Hf6NiGa2 in P-62m by r²SCAN → magnetic moment per atom 0.00 μB/atom
zinc-blende cadmium(II) sulfide in F-43m by a model fitted to full electron-phonon transport (PBEsol, on bands fitted to HSE06's) → maximum n-type power factor (direction-averaged, from a model fitted to full matrix elements) 4.0 μW/(cm K²)
NaNbN2 in R-3m by r²SCAN → calculated energy band gap 1.32 eV
CaIn in I4/mmm by r²SCAN → lowest principal value of ρe-ph at room temperature from the r2SCAN functional 14.18 μΩ·cm, resistivity anisotropy ρ_max/ρ_min (r2SCAN) 2.90, ρph(77 K) from Ziman's formula with r2SCAN 5.07 μΩ·cm, r2SCAN relative temperature coefficient of the electron-phonon resistivity, d(ln ρ)/dT, at room temperature 0.347 % per K, r2SCAN Drude scattering time τ at room temperature 11.6 fs, r2SCAN plasma frequency 4.09 eV
PtTl2 in I4/mcm by r²SCAN → modulus of elasticity in shear 23 GPa, elastic modulus 63 GPa
spinel ZnFeCrO4 in Imma by r²SCAN (remark: the magnetic order is undecided) → maximum local magnetic moment 3.91 μ_B, spontaneous magnetization 0.32 T, min(E_non-FM) − EFM -63 meV per magnetic atom
chalcopyrite CdSiAs2 in I-42d by r²SCAN's bands fitted to HSE06's (with spin-orbit coupling) → HSE06+SOC band gap of the bands used 1.43 eV
Hf2Zn in I4/mmm, (102) surface plane by r²SCAN → surface energy 2.02 J m-2
BeZnSi2As4 in I-4 by r²SCANh → calculated energy band gap 1.88 eV
iron mononitride in F-43m by r²SCAN → r²SCAN fraction of the positive part of CTE(300 K) compensated by modes with γi < 0 62 %, r2SCAN full-QHA average linear CTE at room temperature 1.4 ppm/°C
Bi3ScS6 in R-3 by perturbation theory (r²SCAN) → high-frequency dielectric constant used as input to AMSET 9.5
Mn3Fe in Immm, (112) surface plane by r²SCAN+rVV10 → surface energy 2.32 J m-2
Li2CdGeS4 in Pmn21 by the Wannier-Mott model (on r²SCAN's masses and permittivity) (remark: by the Wannier-Mott model) → calculated excitonic binding energy entering the optical bandgap 0.14 eV
RbRhPb4 in I4/mcm by r²SCAN → volume per atom 33.0 Å3/atom
monocalcium silicate-walstromite by r²SCAN → formation energy -3.26 eV per atom; vs experiment: formation enthalpy -1632 kJ/mol (wollastonite, 298 K)
PdV2O6 in C2/c by HSE → lattice thermal conductivity (LTC) along the highest-LTC direction, HSE06-BTE, 300 K 6.15 W/m-K